B1WC predicts that Cd4ZnSe3S2 [C2] has a calculated energy band gap of 1.66 eV.
DFT-HSE06 gives trigonal Cu3Ag2Co(10-10) [No. 164] (9.2 Å film) a calculated energy band gap of 0.00 eV.
r²SCAN+SOC gives the (100) surface of CaIrSn3 [I4mm] (4.7 Å film) a calculated energy band gap of 0.00 eV.
rVV10 gives a 2D sheet of monoclinic In2BiSbTe6 [No. 6] (2 layers) (remark: doubtful: the gap is so narrow that the bands may be crossed or inverted) a calculated energy band gap of 0.06 eV.